Calculated properties

tetragonal Hf-Pd-Cu compound HfPdCu (P4/mmm, tetragonal); MACE-MPA-0 (machine-learned potential); shear modulus (VRH average) 59.53 GPa; Young's modulus (Voigt–Reuss–Hill average) 156.6 GPa; c11 182.7 GPa; c12 133.1 GPa; c13 96.24 GPa; c33 258.2 GPa
tetragonal Zn₂STe (I4̄2d, tetragonal); PBEsol; shear modulus (VRH average) 28.74 GPa; Young's modulus (Voigt–Reuss–Hill average) 74.80 GPa; c11 87.04 GPa; c12 49.67 GPa; c13 51.08 GPa; c33 86.29 GPa
monoclinic Ge₄Sn₄Se₃STe₄ (Pm, monoclinic); PET-OMAD-S (machine-learned potential); shear modulus (VRH average) 20.03 GPa; Young's modulus (Voigt–Reuss–Hill average) 51.53 GPa; maximum phonon frequency at Γ (simulation cell) 193.8 cm-1; formation energy referenced to the R3m phases of GeSnSTe and GeSnSeTe 1.805 meV atom⁻¹; ν_VRH 0.286; isotropic aggregate VP 3.293 km s⁻¹
AlGa4NP4 (Cm); PET-MAD-S 1.6 (machine-learned potential); shear modulus (VRH average) 57.89 GPa; Young's modulus (Voigt–Reuss–Hill average) 143.2 GPa; maximum phonon frequency at Γ (simulation cell) 637.4 cm-1; formation energy referenced to the Imm2 phases of Ga₅NP₄ and Al₅NP₄ -12.57 meV atom⁻¹; ν_VRH 0.237; empirically estimated Vickers hardness 8.741 GPa
La2SnO5 (Pbam); MACE-MPA-0 (machine-learned potential); shear modulus (VRH average) 59.36 GPa; Young's modulus (Voigt–Reuss–Hill average) 156.4 GPa; ν_VRH 0.317; isotropic aggregate VP 5.574 km s⁻¹; polycrystalline shear wave velocity 2.883 km s⁻¹; elastic Debye temperature θD 400.1 K
monoclinic Ca₂RuIrO₆ (calcium ruthenium iridium oxide) (C2/m, monoclinic); MACE-MPA-0 (machine-learned potential); shear modulus (VRH average) 64.09 GPa; Young's modulus (Voigt–Reuss–Hill average) 168.4 GPa; maximum phonon frequency at Γ (simulation cell) 565.9 cm-1; ν_VRH 0.314; isotropic aggregate VP 5.925 km s⁻¹; polycrystalline shear wave velocity 3.085 km s⁻¹
rhombohedral Nb₂VB₆ (niobium vanadium boride) (R3̄m, rhombohedral); SevenNet-l3i5 (machine-learned potential); shear modulus (VRH average) 150.9 GPa; Young's modulus (Voigt–Reuss–Hill average) 387.2 GPa; maximum phonon frequency at Γ (simulation cell) 845.2 cm-1; formation energy referenced to the P6/mmm phases of VB₂ and NbB₂ 34.65 meV atom⁻¹; ν_VRH 0.283; isotropic aggregate VP 8.959 km s⁻¹
Rb2Na2Mg3CdBi4 (Fmm2); PBEsol; shear modulus (VRH average) 9.33 GPa; Young's modulus (Voigt–Reuss–Hill average) 23.71 GPa; maximum phonon frequency at Γ (simulation cell) 251.0 cm-1; formation energy referenced to the P4mm phases of RbNaMg₂Bi₂ and RbNaCd₂Bi₂ -3.860 meV atom⁻¹; ν_VRH 0.270; isotropic aggregate VP 2.387 km s⁻¹
rhombohedral RhPt₃Sb₈ (rhodium platinum antimonide) (R3̄, rhombohedral); PET-OMat-S (machine-learned potential); shear modulus (VRH average) 50.04 GPa; Young's modulus (Voigt–Reuss–Hill average) 129.8 GPa; c11 170.9 GPa; c12 73.87 GPa; c13 75.26 GPa; c33 167.7 GPa
tetragonal Ag-Cu compound Ag₃Cu₂ (P4mm, tetragonal); PET-MAD-S 1.6 (machine-learned potential); shear modulus (VRH average) 32.76 GPa; Young's modulus (Voigt–Reuss–Hill average) 88.70 GPa; c11 146.6 GPa; c12 65.59 GPa; c13 93.61 GPa; c33 110.9 GPa
tetragonal ZrCo₄P₂ (zirconium cobalt phosphide) (P4₂/mnm, tetragonal); PET-OMat-S (machine-learned potential); shear modulus (VRH average) 105.7 GPa; Young's modulus (Voigt–Reuss–Hill average) 271.7 GPa; c11 313.7 GPa; c12 162.8 GPa; c13 149.0 GPa; c33 348.7 GPa
cubic SnSi₅N₈ (F4̄3m, cubic); PET-OMAD-S+D3(BJ) (machine-learned potential); shear modulus (VRH average) 186.3 GPa; Young's modulus (Voigt–Reuss–Hill average) 456.8 GPa; maximum phonon frequency at Γ (simulation cell) 1045 cm-1; formation energy referenced to the Fd3̄m phases of Si₃N₄ and Sn₃N₄ 76.93 meV atom⁻¹; ν_VRH 0.226; empirically estimated Vickers hardness 28.14 GPa
cubic Ba₂CrNbO₆ (barium chromium niobium oxide) (Fm3̄m, cubic); MACE-MPA-0 (machine-learned potential) (remark: not the ground state); shear modulus (VRH average) 83.51 GPa; Young's modulus (Voigt–Reuss–Hill average) 211.3 GPa; c11 249.8 GPa; c12 100.3 GPa; c44 89.92 GPa; ν_VRH 0.265
NiCu2Zn3 (P4/mmm); PET-OMat-S (machine-learned potential); shear modulus (VRH average) 43.64 GPa; Young's modulus (Voigt–Reuss–Hill average) 116.9 GPa; c11 175.3 GPa; c12 77.80 GPa; c13 111.9 GPa; c33 136.8 GPa
Ca2AuO2Br (R-3m); PBEsol; shear modulus (VRH average) 22.86 GPa; Young's modulus (Voigt–Reuss–Hill average) 61.13 GPa; c11 99.13 GPa; c12 50.74 GPa; c13 37.33 GPa
tetragonal Co-Pt-Ni compound Co₄Pt₅Ni₄ (I4/m, tetragonal); EAM (force field); shear modulus (VRH average) 54.92 GPa; Young's modulus (Voigt–Reuss–Hill average) 151.0 GPa; c11 246.7 GPa; c12 169.3 GPa; c13 183.1 GPa; c33 248.6 GPa
cubic Ag₄Ta₃NbO₁₂ (silver tantalum niobium oxide) (Im3̄m, cubic); SevenNet-l3i5 (machine-learned potential); shear modulus (VRH average) 81.04 GPa; Young's modulus (Voigt–Reuss–Hill average) 215.0 GPa; maximum phonon frequency at Γ (simulation cell) 881.4 cm-1; ν_VRH 0.326; isotropic aggregate VP 6.215 km s⁻¹; polycrystalline shear wave velocity 3.155 km s⁻¹
tetragonal Ba₂Sr₄TiO₈ (barium strontium titanium oxide) (I4/mmm, tetragonal); rigid-ion Morse (force field); shear modulus (VRH average) 37.94 GPa; Young's modulus (Voigt–Reuss–Hill average) 95.78 GPa; maximum phonon frequency at Γ (simulation cell) 593.4 cm-1; ν_VRH 0.262; isotropic aggregate VP 4.944 km s⁻¹; polycrystalline shear wave velocity 2.807 km s⁻¹
monoclinic Hf₅ZrO₂ (hafnium zirconium oxide) (C2, monoclinic); MACE-MPA-0 (machine-learned potential); shear modulus (VRH average) 69.87 GPa; Young's modulus (Voigt–Reuss–Hill average) 185.2 GPa; maximum phonon frequency at Γ (simulation cell) 388.8 cm-1; formation energy referenced to the P6322 phases of Zr₃O and Hf₃O -0.091 meV atom⁻¹; ν_VRH 0.325; isotropic aggregate VP 4.713 km s⁻¹
Mn5Fe (Cmmm); MACE-MPA-0 (machine-learned potential); shear modulus (VRH average) 69.90 GPa; Young's modulus (Voigt–Reuss–Hill average) 181.9 GPa; ν_VRH 0.301; isotropic aggregate VP 5.442 km s⁻¹; polycrystalline shear wave velocity 2.904 km s⁻¹; elastic Debye temperature θD 433.8 K
Mg2FeGa3 (P63/mmc); r2SCAN (remark: doubtful); shear modulus (VRH average) 33.58 GPa; Young's modulus (Voigt–Reuss–Hill average) 87.68 GPa; c11 120.5 GPa; c12 61.57 GPa; c13 52.16 GPa; c33 106.5 GPa
monoclinic Zn₃SeTe₂ (Cc, monoclinic); Stillinger-Weber (force field); shear modulus (VRH average) 28.36 GPa; Young's modulus (Voigt–Reuss–Hill average) 74.87 GPa; ν_VRH 0.320; isotropic aggregate VP 4.393 km s⁻¹; polycrystalline shear wave velocity 2.260 km s⁻¹; elastic Debye temperature θD 252.9 K
triclinic In₂Ga₂Al₂P₃Sb₂As (P1, triclinic); PET-OMat-S (machine-learned potential); shear modulus (VRH average) 29.40 GPa; Young's modulus (Voigt–Reuss–Hill average) 74.62 GPa; maximum phonon frequency at Γ (simulation cell) 344.6 cm-1; formation energy referenced to the R3 phases of In₄Al₂P₃Sb₂As and Ga₄Al₂P₃Sb₂As 25.43 meV atom⁻¹; ν_VRH 0.269; empirically estimated Vickers hardness 4.439 GPa
Ti3VC2N2 (Cm); MACE-MPA-0 (machine-learned potential); shear modulus (VRH average) 185.0 GPa; Young's modulus (Voigt–Reuss–Hill average) 454.4 GPa; ν_VRH 0.228; isotropic aggregate VP 9.898 km s⁻¹; polycrystalline shear wave velocity 5.876 km s⁻¹; elastic Debye temperature θD 913.1 K